Calculated properties

Formula & System & Functional & Result \\
\hline
the 180° domain wall on (010) in polar orthorhombic (Pca21) HfO2 & with the tetragonal pattern kept and the polar layers in register, at -3% biaxial strain across the polar axis & r²SCAN+rVV10 & mean bond length d$_{av}$ of Hf away from the domain wall 2.117 Å; mean Hf bond length at the domain wall 2.134 Å; mean Hf bond length at the transition state for domain-wall motion 2.154 Å \\
(100)-oriented 180° domain boundary in polar orthorhombic Hf$_{0.5}$Zr$_{0.5}$O$_2$, space group Pca2_1 & with the tetragonal pattern reversed and the polar layers shifted by half a cell, cations ordered in planes that alternate along c & r²SCAN+rVV10 & mean bond length d$_{av}$ of Hf away from the domain wall 2.144 Å; mean bond length d$_{av}$ of Zr away from the domain wall 2.160 Å; mean Hf bond length at the domain wall 2.216 Å; mean Zr bond length at the domain wall 2.145 Å; mean Hf bond length at the transition state for domain-wall motion 2.205 Å; mean Zr bond length at the transition state for domain-wall motion 2.170 Å \\